First-principles data

compound	symmetry	case	method	remark	result
Nb8Mn(100)	I4/mmm	film 19.3 angstroms in thickness	optB88-vdW	doubtful: it includes the strain energy of another functional's geometry	surface energy 2.6 J/m2
Ti3AuC	Pm-3m	magnesium-on-titanium substitution (MgTi), sublattice concentration 1/21	PBEsol	-	density of states within about 0.4 eV of the Fermi level 0.660 states/eV per atom
Y3PdIn2Al3(10-10)	P-62m	film 18.5 angstroms in thickness	r2SCAN+SOC	doubtful: it includes the strain energy of another functional's geometry	surface energy 1.2 J/m2
MoReS2Se2	Pm	2D sheet, 1L	r2SCAN+D3(BJ)	-	density of states within about 0.2 eV of the Fermi level 0.500 states/eV per atom
YbNi5	P6/mmm	Pt substituting for Ni (8-fold site), 1 in 30	PET-OMat-S (machine-learned potential)	-	substitution energy -0.7 eV
Mg2VBr6	C2/m	-	PET-OMat-S+D3(BJ) (machine-learned potential)	-	volume 26 Å³/atom
Ca2NiC2	P-3m1	(010) surface, 6.6 Å film	r2SCAN	-	work function 3.1 eV
inverse Heusler Mn2CoGe	F-43m	-	r2SCAN	-	density of states within about 0.4 eV of the Fermi level 0.568 states/eV per atom; spin polarisation near the Fermi level -35.02 %; largest spin moment on one atom 3.853 μB
germanium	P43212	-	LAK	-	calculated smallest direct gap 1.014 eV
Ta2NbC3	P-3m1	-	PET-OMAD-S (machine-learned potential)	-	elastic constant C44 195.2 GPa; Poisson's ratio (Hill average) 0.285; longitudinal speed of sound in a polycrystal 6.309 km/s; transverse speed of sound in a polycrystal 3.459 km/s; elastic Debye temperature 516.7 K
HfTiMoNi	F-43m	-	r2SCAN	-	lattice constant a 6.302 Å; density 10.11 g/cm³; mean distance to the nearest neighbour 2.729 Å; shortest distance between two atoms 2.729 Å
Ti2NiAl	I4/mmm	neutral vacant aluminum site (VAl), periodic cell with 32 atoms	optPBE-vdW	-	density of states within about 0.4 eV of the Fermi level 1.112 states/eV per atom
LaTa2N4	Cmcm	neutral vacant tantalum site (VTa), periodic cell with 42 atoms	HSE03	-	density of states within about 0.4 eV of the Fermi level 0.038 states/eV per atom
Hf2ZrIr9	P4/mmm	Ta substituting for Hf, 1 in 4	PBEsol	-	substitution energy 0.2 eV
Hf3S2Se3Te	Cm	-	LDA	-	density of states within about 0.2 eV of the Fermi level 0.102 states/eV per atom
CaZnSiGeN4	I-4	-	N12	-	volume 12 Å³/atom
Ta2Nb2W7Mo	P3m1	neutral W vacancy (next to 4 Ta and 4 W), 36-atom cell, from the pure elements	HSE06	doubtful: it includes the strain energy of another functional's geometry	defect formation energy 4.6 eV
1T-platinum diselenide	P-3m1	boron-on-platinum substitution (BPt), sublattice concentration 1/9	rVV10	-	lattice constant a 3.768 Å; lattice constant c 5.218 Å; mean distance from the doped site to its 6 nearest neighbours 2.400 Å; change in volume per atom -1.940 %
AgSbSe	Pnma	-	mBJ	-	median energy of the optical transitions 3.151 eV
RhIn2(111)	Fm-3m	film 7.2 angstroms in thickness	HISS	doubtful: it includes the strain energy of another functional's geometry	surface energy 1.0 J/m2
Tl2CdSe2	Pbam	-	PBEsol	-	shear modulus (Hill average) 7.57 GPa; Young's modulus (Hill average) 19.72 GPa; highest zone-centre vibration of the computed cell 253.5 cm⁻¹; Poisson's ratio (Hill average) 0.302; longitudinal speed of sound in a polycrystal 1.827 km/s; transverse speed of sound in a polycrystal 0.972 km/s
orthorhombic perovskite potassium manganese fluoride	Pnma	oxygen-on-fluorine substitution (OF) (3-fold site), with 8.33% oxygen	vdW-DF2	not the ground state	net spin moment of the cell 19 μB; largest spin moment on one atom 4.524 μB
L12 CrPt3	-	aluminum-on-platinum substitution (AlPt), sublattice concentration 1/24	HSE03	doubtful	net spin moment of the cell 25.84 μB
FeCo4Ga3	R-3m	neutral vacant cobalt site (VCo) (14-fold site), periodic cell with 32 atoms	r2SCAN	-	density of states within about 0.4 eV of the Fermi level 0.493 states/eV per atom; spin polarisation near the Fermi level -17.05 %; net spin moment of the cell 26.02 μB; largest spin moment on one atom 3.049 μB